Al2AuCu9 (space group P-3m1, no. 164) by optB88-vdW (remark: doubtful: it includes the strain energy of another functional's geometry) => energy relative to the composition-weighted average of AuCu3 and AlCu3 in their Pm-3m forms 12.38 meV/atom